When Cd5SSeTe3 (space group R3m) (R3m order with 29% unlike pairs) is calculated with HSE06, the theoretical band-gap energy is 1.02 eV.

When the potassium cobalt sulfide KCo2S2 (space group I4/mmm) is calculated with HSE06, the theoretical band-gap energy is 0.00 eV.

When Zn3ScInSe6 (space group R3) is calculated with HSE06, the theoretical band-gap energy is 2.41 eV.

When CdHfF6 (space group R-3) is calculated with M06-SX, the theoretical band-gap energy is 8.78 eV.

When MoPt2Se5Te (space group P3m1) is calculated with LDA, the theoretical band-gap energy is 0.00 eV.

We ran GGA-PBEsol on the scandium titanium tin nitride ScTiSnN (space group P-6m2) and found that its theoretical band-gap energy is 0.00 eV.

When the Pt-Cu-Al compound PtCu5Al4 (space group P3m1) (-3.6% biaxial strain in the (0001) plane) is calculated with BLYP, the theoretical band-gap energy is 0.00 eV.

We ran HSE12s on the yttrium platinum germanide YPt3Ge (space group P4mm) and found that its theoretical band-gap energy is 0.00 eV.

We ran HSE03 on the potassium lead tantalum oxide KPbTa2O6 (space group Fm-3m) and found that its theoretical band-gap energy is 0.00 eV.

When the Au-Ag-Bi compound AuAg2Bi4 (space group C2/m) is calculated with r²SCAN, the theoretical band-gap energy is 0.00 eV.

We ran HSE06 on the zirconium cobalt phosphide ZrCo2P2 (space group P-3m1) and found that its theoretical band-gap energy is 0.00 eV.

When As2O2Te (space group I4/mmm) is calculated with HSE06, the theoretical band-gap energy is 0.00 eV.

We ran BEEF-vdW on V2Pt3 (space group Immm) and found that its theoretical band-gap energy is 0.00 eV.

When the Ti-Cu-Al compound TiCu3Al (space group Cmcm) is calculated with LAK, the theoretical band-gap energy is 0.00 eV.

We ran HSE06 on Ga2AsSb (space group Aem2) and found that its theoretical band-gap energy is 0.88 eV. In experiments on GaAs0.5Sb0.5 (alloy, F-43m), the band gap is 0.81 eV.

We ran BEEF-vdW on the Mo-W-Pd-Pt compound Mo2W2PdPt7 (space group Pmm2) (+1.5% biaxial strain in the (001) plane, other dimensions held) and found that its theoretical band-gap energy is 0.00 eV.